{"compound": "KBr3", "space_group": "R-3m", "system": "neutral K vacancy, 32-atom cell", "method": "DFT-r2SCAN", "computed widest DOS gap near the Fermi level E_F [eV]": 2.271, "computed E_gap (HOMO-LUMO) [eV]": 0.000}